Calculated properties

PBEsol gives GeSi7 [Cm] (-2.4% biaxial strain in the (001) plane, other dimensions held) a lowest optical-branch frequency at the BZ center (negative for an imaginary mode) of 76.51 1/cm.
HSE06 gives VTaC [P2$_1$/m, no. 11] (in the TiTaC lattice) a theoretical electronic band gap of 0.00 eV.
LDA predicts that WNi$_2$ [Immm, no. 71] has a lowest optical-branch frequency at the BZ center (negative for an imaginary mode) of 146.5 1/cm.
HSE06+BSE gives MgZn$_2$O$_3$ [I$\bar{4}$m2, no. 119] (under biaxial strain of +2% in the (001) plane, other dimensions fixed) a n at 589 nm including e–h interaction of 2.125.